- SbO2(OH) [P-1]: r2SCAN+D4 magnetic moment 0.00 μB per atom